Simulation summary

Crystal & Case & Method & Atomic spin population (Voronoi partitioning) [electrons] \\
\hline
c-Si & Al–N complex (AlSi–NSi), charge -1, spin 1/2, about Cs symmetry, nucleus: Si with 4 Si at 2.36 Å, 5.87 Å from the atom with the most spin & DD-PBE0 on HSE06 geometries & 0.017 \\